Simulation summary

Task: estimate the DFT-r2SCAN result for a neutral tantalum-on-cobalt antisite defect in TaCo (space group #194) (36-atom cell, Co-rich).
Answer: defect formation energy 1.00 eV

Task: estimate the DFT-HSE06 result for a neutral cobalt monovacancy in InCoTiS3 (space group #11) (36-atom cell, from the pure elements) (remark: doubtful: it includes the strain energy of another functional's geometry).
Answer: defect formation energy 0.79 eV

Q: What does r2SCAN+D3(BJ)-ATM give for a neutral yttrium monovacancy in SrYAgSTe2 (space group #63) (36-atom cell, from the pure elements) (remark: doubtful: the cell, or its vacuum, may be too small for this result)?
A: The defect formation energy is 6.61 eV.

Task: estimate the rVV10 result for a neutral tungsten monovacancy (site 2 of 4) in TaW4S9Te (space group #160) (45-atom cell, from the pure elements).
Answer: defect formation energy 4.75 eV

Task: estimate the rVV10 result for a neutral Ga interstitial in Pt3GaO8 (space group R-3m) (24-atom cell, from the pure elements).
Answer: defect formation energy -2.28 eV

Q: What does SevenNet-l3i5 (machine-learned potential) give for a neutral niobium-on-ruthenium antisite defect in NbRu2Fe (space group #225) (32-atom cell, from the pure elements)?
A: The defect formation energy is 0.16 eV.

Task: estimate the DFT-r2SCAN result for the neutral silver self-interstitial in Ag3CuIn8 (space group #89) (24-atom cell, from the pure elements).
Answer: defect formation energy 0.77 eV

Task: estimate the DFT-PBEsol result for a neutral aluminum monovacancy (3-fold site) in In3Al2N3As2 (space group #8) (30-atom cell, from the pure elements).
Answer: defect formation energy 4.38 eV

Task: estimate the DFT-r2SCAN result for a neutral zinc monovacancy in MgCdZnO3 (space group #186) (48-atom cell, from the pure elements).
Answer: defect formation energy 6.35 eV

Q: What does DFT-HSE06 give for a neutral Sb-on-Pd antisite (next to 2 Mg, 7 Pd and 3 Sb) in MgPd4Sb (space group C2/m) (36-atom cell, from the pure elements) (remark: doubtful: it includes the strain energy of another functional's geometry)?
A: The defect formation energy is 0.76 eV.

Task: estimate the DFT-HSE06 result for neutral hydrogen at an interstitial site in K4OBr2 (space group #139) (35-atom cell, from the pure elements) (remark: doubtful: it includes the strain energy of another functional's geometry).
Answer: defect formation energy 0.29 eV

Q: What does MACE-MPA-0 (machine-learned potential) give for a neutral sulfur monovacancy (site 4 of 4) in TaMoS4 (space group #1) (36-atom cell, from the pure elements) (remark: doubtful: it includes the strain energy of another functional's geometry)?
A: The defect formation energy is 2.57 eV.